DFT results

crystal	space group	method	calculated electronic band gap [eV]
Cu4Pt	C2/m	HSE06	0.00